DFT results

We ran HISS on an O vacancy near the interface of amorphous HfO2 on amorphous In3GaZn2O8 (4.4 Å into the amorphous HfO2 from interface 1, at a site bonded to 3 Hf) (remark: one site in one model; one charge is only metastable; the defect moves or rebonds away from this site; not converged with the cell's size; a lower structure may be missing; the same calculation in HSE06 missed its lab check) and found that its (+2/+1) charge transition level above the VBM of amorphous In₃GaZn₂O₈ is 6.01 eV and its (+2/0) charge transition level above the VBM of amorphous In₃GaZn₂O₈ is 4.82 eV.

We ran HISS on missing O atom with H added, near the boundary of amorphous Al₂O₃ on amorphous In₃GaZn₂O₈ (0.6 Å into the amorphous In3GaZn2O8 from interface 2) (remark: one site in one model; the glass itself may hold the carrier; the passivant doesn't stay bonded at the defect; the same calculation in HSE06 missed its lab check) and found that its (+3/+1) charge transition level above the VBM of amorphous In₃GaZn₂O₈ is 2.71 eV.